First-principles data

Within HSE, SrZnC2O6 (space group No. 148) is found to have a computed smallest valence-to-conduction band gap at the same k-point of 6.754 eV and a hole effective mass (harmonic mean over directions) of 2.784 mₑ.
Al4BAs3Sb2 (space group No. 8) was studied in HSE, where its computed smallest valence-to-conduction band gap at the same k-point equals 1.330 eV.
Within HSE06+D3(BJ), ZrSe3 (space group No. 63) is found to have a computed smallest valence-to-conduction band gap at the same k-point of 1.291 eV.
TiSi3O8 (space group No. 10) (+0.5% (001) biaxial strain) was studied in PBE0, where its computed smallest valence-to-conduction band gap at the same k-point equals 3.572 eV.
La2NTeF (space group C2/m) was studied in HSE, where its computed smallest valence-to-conduction band gap at the same k-point equals 2.477 eV.
HgInBr4 (space group No. 2) was studied in r²SCAN+D3(BJ), where its computed smallest valence-to-conduction band gap at the same k-point equals 2.753 eV.
Within MGGAC, CaHfO3 (space group No. 194) is found to have a computed smallest valence-to-conduction band gap at the same k-point of 4.590 eV.
β-Zn2V2O7 (-3% (001) biaxial strain) was studied in HSEsol, where its computed smallest valence-to-conduction band gap at the same k-point equals 3.971 eV.